At the r2SCAN level, VNbLaBaO6 (C2/m) shows a volume per atom of 13.1 Å³/atom.

According to r2SCAN, a (112)-oriented stannite SnZnAg2S4 surface has a surface energy per unit area of 0.49 J m⁻².

According to r2SCAN, strontium mercury titanium oxide (SrHg3Ti4O12) (R-3) has an energy above the convex hull of competing phases of 34 meV per atom.

At the r2SCAN with independent particles and HSE06's gap level, Sn3GeS4 (R3) (gap: HSE06, wavelength: 1000, thickness: 500) shows a polarization anisotropy of the absorption onset of 0.01 eV, an α at λ = 1000 nm of 0.00 per μm, a theoretical maximum solar cell efficiency for a film 500 nm thick of 21.6 % and an ε_∞ (IPA) of 10.30.

At the r2SCAN level, Zr5BrCl3 (P3m1) shows an a-axis plasma frequency of 2.11 eV, a plasma frequency ω_p along b of 2.11 eV and a plasma frequency along the c axis of 0.00 eV.

At the ensemble Monte Carlo (on r2SCAN's valleys corrected by HSE06) level, indium gallium phosphide (InGaP2) (P-4m2) (bands: hse06, direction: fastest, kelvin: 600, field: 100, length: 50) shows an electron peak velocity v_peak at 600 K of 0.86 10⁷ cm/s, an applied field at 600 K needed to bring electrons to 90% of their highest drift velocity of 9.8 kV/cm, a (v_peak − v_d(2E_peak))/v_peak for electrons at 600 K of 16 %, an electron v_d at 100 kV/cm, 600 K of 0.67 10⁷ cm/s, an ensemble-averaged electron energy at a field of 100 kV/cm and a lattice temperature of 600 K of 0.492 eV and an electron ⟨v⟩ over the first 50 nm travelled at F = 100 kV/cm and T = 600 K of 1.71 10⁷ cm/s.

At the r2SCAN level, Y2CF (R-3m) shows a net magnetization of 0.00 μ_B/atom.

According to r2SCAN, the (116) surface of Ca2ScPt7P3 (I-4m2) has a surface energy per unit area of 1.21 J m⁻².

According to r2SCAN+rVV10, the (10-12) surface of Pt3InAs (P-6m2) has a surface energy per unit area of 0.84 J m⁻².

At the strained cells' levels (r2SCAN, without spin-orbit coupling) level, calcium bismuth oxide (CaBi2O6) (P-31m) shows a conduction-band deformation potential of 4.2 eV.

According to r2SCAN, niobium indium antimonide (Nb8InSb) (P4/m) has a calculated density of 8.66 g cm⁻³, an atomisation energy per atom of 5.70 eV atom⁻¹ and a density of states at the Fermi energy of 1.009 per eV per atom.

According to r2SCAN+rVV10, Y3AlTe6 (Cmc21) has a volume per atom of 32.3 Å³/atom.